DFT results

Si-C bond cleavage of the SiF3-CH2F cluster by F⁻ in aqueous solution (pristine or plasma-exposed low-k film model), plus 3 explicit H2O, etchant conc. 1 M, proceeding associatively
functional: ωB97M-V/SMD//B3LYP-D4
remark: this method missed its lab check
Gibbs energy of the first intermediate relative to the separated reactants (adduct, 25 °C): -36.0 kJ/mol
Gibbs energy of the second transition state relative to the separated reactants (Si-O forms, 25 °C): -18.0 kJ/mol
Gibbs energy of the second intermediate relative to the separated reactants (adduct, 25 °C): -25.1 kJ/mol
Gibbs energy of the third transition state relative to the separated reactants (Si-C breaks and H transfer, 25 °C): 83.6 kJ/mol
Gibbs energy of the product complex relative to the separated reactants (25 °C): -141.2 kJ/mol

Si–O bond scission by H3PO4(aq) in the SiF3-OB(OH)2 cluster model of borosilicate glass, plus 3 explicit H2O, etchant conc. 1 M, proceeding associatively
functional: PBE0-D3(BJ)/SMD//B3LYP-D4
remark: this method missed its lab check
Gibbs energy of the first intermediate relative to the separated reactants (adduct, 25 °C): -1.1 kJ/mol

Si-N bond breaking by H2O (H3PO4-assisted, aqueous, Si3N4 cluster model Si(NH2)F2-NH2), plus 3 explicit H2O, etchant conc. 1 M, proceeding associatively
functional: LC-ωPBE-D3(BJ)/SMD//B3LYP-D4
remark: this method missed its lab check
Gibbs energy of the first intermediate relative to the separated reactants (adduct, 25 °C): -31.8 kJ/mol

aqueous Si-O scission with H3PO4 as the etching species (SiF3-OSi(OSiH3)3 cluster for SiO2), plus 3 explicit H2O, etchant conc. 1 M, proceeding associatively
functional: PBE0-D3(BJ)/SMD//B3LYP-D4
remark: this method missed its lab check
Gibbs energy of the first intermediate relative to the separated reactants (adduct, 25 °C): 3.2 kJ/mol